r2SCAN ΔSCF on r2SCAN+rVV10 geometries run on amorphous SiO2 with 4.1 OH groups/nm², C atom (in C4H10AlO; bonded to 3 H and C; one of 2 alike) of the adsorbed product of the step O-H* + AlMe2(OiPr) → O-AlMe(OiPr)* + CH4, adsorption density 0.69 nm⁻² (remark: its lab check passed, but had no case like this; one small patch, and a learned potential made the glass; the surface is metastable, as it has a lower form; the product may have lower forms) finished: C 1s binding energy (referenced to the vacuum level of the adsorbate-free surface, calibrated to one measured line) = 290.10 eV
r2SCAN ΔSCF on r2SCAN+rVV10 geometries run on pristine β-Si3N4(10-10), C atom (bonded to 3 H and C; C-C 1.52 Å) of intact adsorbed ZnEt2, adsorption density 0.76 nm⁻² (remark: its lab check passed, but had no case like this; at best metastable, as a reacted form is lower) finished: C 1s binding energy (referenced to the vacuum level of the adsorbate-free surface, calibrated to one measured line) = 289.93 eV
r2SCAN ΔSCF on r2SCAN+rVV10 geometries run on H/Si(100)-(2×1) (1 ML, one H per dimer atom), C atom (in C4H10O2Sb; bonded to 3 H and C; one of 2 alike) of the adsorbed product of the step Si-H* + Sb(OEt)3 → Si-Sb(OEt)2* + EtOH, adsorption density 0.85 nm⁻² (remark: its lab check passed, but had no case like this; the product may have lower forms; less sure, as electrons probably drifted into a level that the hole pulls down) finished: C 1s binding energy (referenced to the vacuum level of the adsorbate-free surface, calibrated to one measured line) = 289.42 eV
RPBE ΔSCF on r2SCAN+rVV10 geometries run on pristine TiN(100), C atom (in CO; bonded to O, and to Ti of the surface) of the adsorbed product of the step CCTBA → CO* + C11H10Co2O5* (CCTBA dissociates at its Co-C bond), adsorption density 0.86 nm⁻² (remark: its lab check passed, but had no case like this; the product may have lower forms) finished: C 1s core-level binding energy (CLBE, Fermi-level reference, aligned to one measured peak) = 285.71 eV
HSE06 ΔSCF on r2SCAN+rVV10 geometries run on bare monoclinic ZrO2(-111), C atom (bonded to 3 H and C; one of 4 alike) of intact adsorbed Si(OEt)4, coverage 0.75 per nm² (remark: its lab check passed, but had no case like this) finished: C 1s binding energy (referenced to the vacuum level of the adsorbate-free surface, calibrated to one measured line) = 290.28 eV
RPBE ΔSCF on r2SCAN+rVV10 geometries run on clean (111) surface of iridium, C atom (bonded to H and 2 C, and to Ir of the surface; C-C 1.44 to 1.48 Å, C-surface Ir 2.23 Å) of intact adsorbed RuCp2, adsorption density 0.98 nm⁻² (remark: its lab check passed, but had no case like this; partly dissociated, with a bond stretched by over 18%; at best metastable, as a reacted form is lower) finished: C 1s core-level binding energy (CLBE, Fermi-level reference, aligned to one measured peak) = 284.22 eV
HSE06 ΔSCF on r2SCAN+rVV10 geometries run on clean amorphous Al2O3, C atom (in C2H5O; bonded to 2 H, O and C) of reacted EtOH (split into C2H5O (on Al) and H (on O)), adsorption density 0.90 nm⁻² (remark: one small patch, and a learned potential made the glass; other products may be lower) finished: C 1s binding energy (referenced to the vacuum level of the adsorbate-free surface, calibrated to one measured line) = 291.81 eV
HSE06 ΔSCF on r2SCAN+rVV10 geometries run on hydroxylated monoclinic HfO2(-111) surface (2.3 terminal OH/nm², 2.3 bridging OH/nm²), C atom (in C12H30N4W; bonded to 3 H and C; 2.4 Å above the adsorbate-free surface's top heavy atom; one of 3 alike) of reacted W(NtBu)2(NMe2)2 (turned into C12H31N4OW (with OH from the slab, on Hf and O)), adsorption density 0.57 nm⁻² (remark: its lab check passed, but had no case like this; other products may be lower) finished: C 1s binding energy (referenced to the vacuum level of the adsorbate-free surface, calibrated to one measured line) = 289.33 eV